{"compound": "amorphous Al57Si43 oxide", "method": "DFT (r2SCAN)", "remark": "a learned potential made the glass", "theoretical Eg (with band tails) [eV]": 4.52}
{"compound": "amorphous Si₂₅.₈La₉.₁O₆₅.₂", "method": "hybrid DFT (HSE06)", "remark": "a learned potential made the glass", "theoretical Eg (with band tails) [eV]": 5.84}
{"compound": "amorphous 88.2SiO2–9.2TiO2–2.6Sc2O3 (mol%)", "method": "hybrid DFT (HSE06)", "remark": "a learned potential made the glass", "theoretical Eg (with band tails) [eV]": 5.02}
{"compound": "amorphous Al₁₈.₉Si₁₁.₃La₇.₅O₆₂.₃", "method": "DFT (r2SCAN)", "remark": "a learned potential made the glass", "theoretical Eg (with band tails) [eV]": 4.27}
{"compound": "amorphous Si₃₁.₅Al₆.₉O₃₈.₂N₂₃.₄", "method": "hybrid DFT (HSE06)", "remark": "a learned potential made the glass", "theoretical Eg (with band tails) [eV]": 4.81}
{"compound": "amorphous Si₂₃.₅Ta₆.₁Sc₄.₄O₆₀N₅.₉", "method": "DFT (r2SCAN)", "remark": "a learned potential made the glass", "theoretical Eg (with band tails) [eV]": 3.46}
{"compound": "amorphous Al₁₉.₄La₇.₈Sc₅.₈Si₅.₈O₆₁.₂", "method": "hybrid DFT (HSE06)", "remark": "a learned potential made the glass", "theoretical Eg (with band tails) [eV]": 5.55}
{"compound": "amorphous Si oxynitride with 28% N", "method": "hybrid DFT (HSE06)", "remark": "a learned potential made the glass", "theoretical Eg (with band tails) [eV]": 4.52}